{"compound": "zirconium molybdenum silicide (ZrMoSi)", "space_group": "Pnma, no. 62", "system": "r2SCAN-optimized geometry with lattice parameters b < a < c", "method": "LAK", "areal ballistic conductance for transport normal to the (111) plane [×10¹⁵ S/m²]": 0.306}
{"compound": "reduced-density amorphous InGaZnO4 (ρ = 5.24 g cm⁻³)", "system": "O atom (bonded to 1 In, 1 Ga and 2 Zn; 2.82 Å from the defect) at an O vacancy (charge 0; the missing O was bonded to 1 In, 1 Ga and 1 Zn; nearest metals Ga at 1.5 Å, In at 1.9 Å, Zn at 3.0 Å, Zn at 3.4 Å and Zn at 3.7 Å)", "method": "r2SCAN", "remark": "such values missed their lab check; a learned potential made the glass", "electric quadrupole coupling constant C_Q of the O-17 nucleus [MHz]": 0.92, "quadrupole asymmetry parameter η": 0.52}
{"compound": "zinc-blende gallium monophosphide", "space_group": "F-43m, no. 216", "system": "C at the Ga position, defect charge +1, conc. 1E20 cm-3, temp. 300 K, relaxation-time approx., w/o free-carrier scattering", "method": "HSE06 (partly with r2SCAN force constants) + T-matrix and Boltzmann transport", "remark": "the same calculation in r2SCAN missed its lab check on dopants that give free carriers; the defect's scattering is probably a little low", "50% accumulation frequency of the lattice thermal conductivity [THz]": 1.8, "phonon mean free path ℓ at which the normalised accumulated κ is 50% [nm]": 680}
{"compound": "AlN(10-10), with one F on each top Al and one H on each top N, after replacing 6.5 N per nm² by 3 F each", "system": "removal of one surface atom as AlF3(g), A = 0.93 nm² per surface cell", "method": "HSE06//r2SCAN+rVV10", "remark": "not checked against measurements; a rebuilt layer, which a real surface needn't reach; an upper bound", "removal energy at the easiest site found, with any ligands taken from the surface [eV]": 2.91}
{"compound": "diamond cubic Si", "space_group": "Fd-3m", "system": "Au on Si's site next to interstitial F, charge 0, spin 1, about Cs symmetry, nucleus: Si with 4 Si at 2.36 Å, 3.72 Å from the atom with the most spin, mean of 2 alike", "method": "DD-PBE0 on HSE06 geometries", "remark": "the ground state is unsure; the isotropic part lacks core polarization", "²⁹Si Fermi contact term [MHz]": -7.37, "anisotropic ²⁹Si hyperfine constant b (A∥ = a + 2b) [MHz]": -1.32}
{"compound": "0.25 ML O(fcc)/Ir(111)-(2×2)", "system": "N atom (in C10H28N5Ta; bonded to 2 C and Ta; N-C 1.45 to 1.46 Å, N-Ta 2.01 Å; one of 3 alike) of reacted Ta(NMe2)5 (split into C10H28N5Ta (on Ir and O) and 2 × H (on Ir)), at a coverage of 0.98/nm²", "method": "RPBE ΔSCF on r2SCAN+rVV10 geometries", "remark": "its lab check passed, but had no case like this; other products may be lower", "N 1s core-level binding energy relative to EF (calibrated against one experimental peak) [eV]": 397.82}
{"compound": "amorphous HfO2 on amorphous In2O3", "system": "O atom (bonded to 4 Hf at 2.13 to 2.28 Å; 4.8 Å into the amorphous HfO2 from the interface) in a stack", "method": "r2SCAN ΔSCF on HSE06 geometries", "remark": "atoms' shifts narrowly missed their lab check; one small model of the interface; includes this model's interface dipole", "O 1s BE shift (reference: mean peak position inside the amorphous In2O3 film) [eV]": -0.05}
{"compound": "*CO2 → *CO + *O over Mo(111)", "method": "harmonic transition-state theory on optB88-vdW//rev-vdW-DF2", "remark": "the same calculation in rev-vdW-DF2 missed its lab check on barriers", "log10 of the forward rate constant in s⁻¹ at 200 °C": 6.5, "log10 of the forward rate constant in s⁻¹ at 300 °C": 7.7, "log10 of the forward rate constant in s⁻¹ at 400 °C": 8.5, "log10 of the reverse rate coefficient in s⁻¹ per surface site at 300 °C, for unit coverages of the reacting species": 2.4, "log10 of the reactive uptake coefficient per gas-surface collision at T = 300 °C": 0.0}
{"compound": "one Ti atom on a free-standing trigonal-prismatic (1H) MoS2 monolayer missing two adjacent S atoms from its upper face", "method": "r2SCAN+rVV10", "remark": "this method missed its lab check", "binding energy at the most stable site, relative to the free atom (positive = bound) [eV]": 5.46, "energy of the transition state for crossing the sheet, with the free atom as zero [eV]": -2.14, "energy relative to bulk Ti at its deepest site [eV]": -0.58, "saddle-point energy for Ti permeation through the sheet, relative to bulk Ti [eV]": 2.74, "energy of the lowest-energy site referenced to the adatom on the pristine sheet [eV]": -3.02, "energy of the penetration transition state referenced to the adatom on the pristine sheet [eV]": 0.30}
{"compound": "BaTiO3 (perovskite, 8 f.u. cell, 3 Ca in place of Ba)", "system": "single quasi-random supercell, zero stress", "method": "r2SCAN+rVV10", "remark": "not checked against measurements; the perovskite cell's tilts and polarity may come from its cation order", "total energy minus the combined energy of 0.625 BaTiO3 and 0.375 CaTiO3, each in the perovskite structure [meV per formula unit]": 145.6}
{"compound": "barium metatitanate (BaTiO3)", "space_group": "P4mm, no. 99", "system": "tetragonal perovskite structure, in tension along [110], other stresses relaxed", "method": "r2SCAN", "remark": "in r2SCAN the structure is unstable, or nearly so, even before it's strained", "volume change at 45% tensile strain [%]": 34.1, "volume change at 47.5% tensile strain [%]": 36.6, "volume change at 50% tensile strain [%]": 38.8, "volume change at 52.5% tensile strain [%]": 41.0}
{"compound": "isolated system of one neutral lanthanum atom and one neutral hafnium atom", "system": "head-on impact, CM-frame energies, lowest electronic state obtained", "method": "scalar-relativistic ωB97M-V", "remark": "not checked against measurements; lacks spin-orbit coupling, which matters here", "closest-approach distance at 1 eV [angstrom]": 2.024, "closest-approach distance at 3 eV [angstrom]": 1.934, "closest-approach distance at 10 eV [angstrom]": 1.758, "closest-approach distance at 30 eV [angstrom]": 1.534, "closest-approach distance at 100 eV [angstrom]": 1.254, "closest-approach distance at 300 eV [angstrom]": 1.001}
{"compound": "noncrystalline SiO2 with a surface Si-CH3 concentration of 4.1 per nm²", "system": "tricarbonyl(trimethylenemethane)ruthenium adsorbed, slab cell with a surface area of 1.45 nm²", "method": "transition-state theory on optB88-vdW//r2SCAN+rVV10", "remark": "not checked against measurements; one patch of a glass that a learned potential made; the slab may have a lower form", "Arrhenius Ea for molecular desorption at 250 °C [eV]": 0.60, "decadic logarithm of the molecular desorption rate constant in s⁻¹ at 150 °C": 9.6, "decadic logarithm of the molecular desorption rate constant in s⁻¹ at 250 °C": 11.0, "decadic logarithm of the molecular desorption rate constant in s⁻¹ at 350 °C": 11.9, "decadic logarithm of the molecular desorption rate constant in s⁻¹ at 450 °C": 12.6}
{"compound": "Rh(111) with a terrace F coverage of 1.0 nm⁻²", "system": "etch step *RhF2 + *F → RhF3(g) (the Rh is an adatom, and takes F from the terrace), A = 0.99 nm² per surface cell", "method": "rev-vdW-DF2//r2SCAN+rVV10", "remark": "not checked against measurements; a higher saddle may lie on the way; a structure isn't fully relaxed; its electronic state is in doubt; r2SCAN+rVV10's magnetism here may be an artefact; the open-shell product is less sure", "largest cumulative energy rise from any state to a later one on the reaction and desorption pathway [eV]": 3.71}
{"compound": "gas-phase reaction InMeCl2 → InCl2 + Me", "method": "PBE0-D3(BJ)", "remark": "not checked against measurements", "DH_298 (bond dissociation enthalpy) [kJ mol⁻¹]": 253.5, "entropy of reaction at 298 K and 1 bar [J/(mol K)]": 152}
{"compound": "the gas-phase dissociative electron attachment e⁻ + MgCp(SH) → MgCp + SH⁻", "method": "B2GP-PLYP-D3(BJ)//ωB97X-D3(BJ)", "remark": "not checked against measurements", "reaction threshold energy from thermochemistry at 0 K [eV]": 1.42}
{"compound": "aqueous conversion of [Ru(C5H8NO4)(OH)(H2O)3]⁺ (octahedral, doublet, ligand bound by 1 amine N and 1 carboxyl O, protonated at carboxyl O) to [Ru(C5H8NO4)(OH)(H2O)2]⁺ (octahedral, doublet, ligand bound by 1 amine N and 2 carboxyl O, protonated at carboxyl O)", "system": "balanced by liquid water; ligand, in any protonation state: L-glutamate", "method": "LC-ωPBE-D3(BJ)/SMD//B3LYP-D4 with no outer waters", "remark": "not checked against measurements", "standard free energy change ΔG° at 25 °C [kJ mol⁻¹]": 3.7}
{"compound": "third transition state in the aqueous cleavage of the Ge-Ge bond of Ge(GeH3)(OH)2-GeH3 (a cluster model of germanium) by HF with HCl", "system": "3 further explicit waters, etchant at 1 mol/L, its parts already together, associative path; at this point: 2 H transfers", "method": "B3LYP-D4/C-PCM", "d(Ge–Ge) for the bond to the leaving group [angstrom]": 4.292, "magnitude of the imaginary frequency ν‡ [1/cm]": 638}
{"compound": "TaN", "space_group": "Fm-3m", "system": "in tension along [111], other stresses relaxed", "method": "r2SCAN", "remark": "in r2SCAN the structure is unstable, or nearly so, even before it's strained", "transverse strain ε_[1-10] under an applied tensile strain of 30% [%]": -7.8, "transverse strain ε_[1-10] under an applied tensile strain of 32.5% [%]": -8.0, "transverse strain ε_[1-10] under an applied tensile strain of 35% [%]": -8.2, "transverse strain ε_[1-10] under an applied tensile strain of 37.5% [%]": -8.2, "transverse strain ε_[1-10] under an applied tensile strain of 40% [%]": -8.3, "transverse strain ε_[1-10] under an applied tensile strain of 42.5% [%]": -8.4}
{"compound": "isolated system of one neutral neon atom and one neutral tungsten atom", "system": "lowest-energy electronic solution found", "method": "scalar-relativistic r2SCAN", "highest occupied orbital eigenvalue εH at 1.2 Å [eV]": -3.17, "highest occupied orbital eigenvalue εH at 1.3 Å [eV]": -3.43, "highest occupied orbital eigenvalue εH at 1.4 Å [eV]": -3.87, "highest occupied orbital eigenvalue εH at 1.5 Å [eV]": -4.03, "highest occupied orbital eigenvalue εH at 1.6 Å [eV]": -4.01, "highest occupied orbital eigenvalue εH at 1.8 Å [eV]": -4.04}
{"compound": "La/Nb co-substituted Pca2₁ Hf0.5Zr0.5O2 (La on 12.5% of cation sites, Nb on 12.5% of cation sites)", "system": "zero stress, single Hf12Zr12La4Nb4O64 SQS, homogeneous polarization switching via Pbcm, O ions crossing the cation planes", "method": "HSE06 on r2SCAN+rVV10 geometries", "calculated band gap (at the transition state) [eV]": 4.42}
{"compound": "gas-phase dissociation Ga(iPr)3 → Ga(iPr)2 + iPr", "method": "r2SCAN-D4//ωB97X-D3(BJ)", "remark": "not checked against measurements", "energy required to break the bond at T = 0 K [eV]": 2.45}
{"compound": "amorphous phase of In-Ga-Zn-O with 2:2:1 cation stoichiometry", "system": "In atom (bonded to 5 O; 3.58 Å from the defect) at interstitial H (charge -1; as a hydroxyl; nearest metals In at 2.5 Å, Zn at 2.5 Å, In at 2.9 Å, Zn at 3.0 Å and In at 3.2 Å)", "method": "LAK on r2SCAN geometries", "remark": "such values missed their lab check, which had only other elements; a learned potential made the glass; metals trap two of the electrons, and in HSE06 such forms are almost never as stable as charge +1; includes a lasting rearrangement of the glass", "¹¹⁵In quadrupolar coupling constant C_Q [MHz]": 204}
{"compound": "tungsten hemicarbide (W2C)", "space_group": "P-31m, no. 162", "system": "bound H–vacancy pair, with the vacancy on the W site,", "method": "r2SCAN", "remark": "not checked against measurements", "log10 of the vacancy-to-host-atom ratio at which half of the hydrogen is trapped at 100 °C": -9.0, "log10 of the vacancy-to-host-atom ratio at which half of the hydrogen is trapped at 400 °C": -4.9, "log10 of the vacancy-to-host-atom ratio at which half of the hydrogen is trapped at 800 °C": -3.0}